Calculated properties

compound, system, method, remark, average tail tilt angle from the surface normal [degrees]
clean TiN(100) surface, "ordered monolayer of the carboxylic acid C12H22O2 (R-COOH → RCOO* + ½ H2, R = undec-10-enyl), 3.2 molecules/nm², 2 per cell", rev-vdW-DF2, this kind of calculation missed its lab check; such tilts were far too large, 55
adsorbate-free Cu(100) surface, "ordered monolayer of the sulfonic acid C4H10O3S (R-SO3H → RSO3* + ½ H2, R = butyl), 4.51 molecules/nm², 2 per cell", rev-vdW-DF2, this kind of calculation missed its lab check; such tilts were far too large, 38
adsorbate-free Co(0001) surface, "ordered monolayer of the carboxylic acid C11H5F17O2 (R-COOH → RCOO* + ½ H2, R = 1H,1H,2H,2H-perfluorodecyl), 3.81 molecules/nm², 2 per cell", rev-vdW-DF2, this kind of calculation missed its lab check; such tilts were far too large, 28
adsorbate-free Ir(111) surface, "ordered monolayer of C6H6O (R-OH → RO* + ½ H2, R = phenyl), 5.24 molecules/nm², 2 per cell", rev-vdW-DF2, this kind of calculation missed its lab check; such tilts were far too large, 40.5
(111) face of Ge with one Ge–H bond per top-layer atom, "ordered monolayer of the alkyne C20H38 (Ge-H* + R-C≡CH → Ge-CH=CHR*, R = octadecyl), 4.81 molecules/nm², 2 per cell", rev-vdW-DF2, this kind of calculation missed its lab check; such tilts were far too large, 34.5
clean RuO2(110) surface, "ordered monolayer of the amine C6H7N (R-NH2 → RNH2*, R = phenyl), 3.4 molecules/nm², 2 per cell", rev-vdW-DF2, "this kind of calculation missed its lab check; r2SCAN+rVV10's magnetism here may be an artefact; such tilts were far too large; without spin, though the layer may be magnetic", 45
bare Re(0001), "ordered monolayer of the phosphonic acid C4H11O3P (R-PO(OH)2 → RPO3H* + ½ H2, R = butyl), 4.36 molecules per nm², 2 per cell", rev-vdW-DF2, this kind of calculation missed its lab check; such tilts were far too large, 43
bare rutile TiO2(110), "ordered monolayer of the thiol C11H24S (R-SH → RS* + H*, R = undecyl, H* on a surface anion), 5.23 molecules per nm², 2 per cell", rev-vdW-DF2, "this kind of calculation missed its lab check; sensitive to the slab's thickness; such tilts were far too large; not every molecule is bonded to the surface; protons moved, so the layer isn't quite the equation's product", 27
bare Ta(110), "ordered monolayer of the thiol C7H8S (R-SH → RS* + ½ H2, R = benzyl), 5.21 molecules per nm², 2 per cell", rev-vdW-DF2, this kind of calculation missed its lab check; such tilts were far too large, 29.5
"bare tetragonal SrTiO3(001), TiO2-ended", "ordered monolayer of the phosphonic acid C12H27O3P (R-PO(OH)2 → RPO3H* + H*, R = dodecyl, H* on a surface anion), 4.95 molecules/nm², 3 per cell", rev-vdW-DF2, "this kind of calculation missed its lab check; such tilts were far too large; a proton has passed between the heads, so the equation gives their average form", 30.3
clean GaN(10-10) surface, "ordered monolayer of the carboxylic acid C12H24O2 (R-COOH → RCOO* + H*, R = undecyl, H* on a surface anion), 4.06 molecules/nm², 2 per cell", rev-vdW-DF2, this kind of calculation missed its lab check; such tilts were far too large, 42
clean RuAl(110) surface, "ordered monolayer of the phosphonic acid C6H2F5O3P (R-PO(OH)2 → RPO3H* + ½ H2, R = pentafluorophenyl), 3.99 molecules/nm², 2 per cell", rev-vdW-DF2, this kind of calculation missed its lab check; r2SCAN+rVV10's magnetism here may be an artefact; such tilts were far too large, 6